Computed values

* ErZrBi (P4/nmm), at 6 GPa: r²SCAN total magnetic moment per atom 0.91 μB per atom
* Na2PbMnP2O8 (P-3m1): r²SCAN total magnetic moment per atom 0.36 μB per atom
* tetragonal Al4PtNiCo4Ir2Ti4 (I-42m), uniaxial strain ∥ [001]: +2%, transverse dimensions constant: r²SCAN total magnetic moment per atom 0.37 μB per atom
* monoclinic Au7V5 (C2/m): GGA-PBEsol total magnetic moment per atom 0.36 μB per atom
* orthorhombic In2MoSbO8 (Cmmm): PBEsol+SOC total magnetic moment per atom 0.08 μB per atom
* double perovskite strontium iron niobate (I4/m): r²SCAN (remark: not the ground state) total magnetic moment per atom 0.50 μB per atom
* MnCuS2 (R-3m), on the lattice of MnPdS2: GGA-PBEsol total magnetic moment per atom 0.53 μB per atom
* orthorhombic Ir3Pd3PtFe (Pmm2), up-up-down spin configuration: PBEsol+SOC total magnetic moment per atom 0.14 μB per atom
* breathing pyrochlore Cr4InCuSe8, ↑↑↓↓: LDA total magnetic moment per atom 0.00 μB per atom
* MnRu3Al2 (P4/mmm), on the lattice of MnCo3Al2: OFR2 total magnetic moment per atom 0.34 μB per atom
* tetragonal Nb2CoLaO7Br (P4/mmm), (001) biaxial strain, ε = +1.5%: r²SCAN total magnetic moment per atom 0.25 μB per atom
* tetragonal Pu2SOH2 (P-4m2): HSE total magnetic moment per atom 1.67 μB per atom
* tetragonal U2NBiS2 (P-4m2): r²SCAN total magnetic moment per atom 0.94 μB per atom
* orthorhombic FeV2C2 (Cmc21): GGA-PBEsol total magnetic moment per atom 0.21 μB per atom
* trigonal NiSn2F6 (P-3), antiferromagnetic order between adjacent (10-11) planes: rVV10 total magnetic moment per atom 0.00 μB per atom
* hexagonal CrMoW2N4 (P-6): HSE (remark: doubtful) total magnetic moment per atom 0.28 μB per atom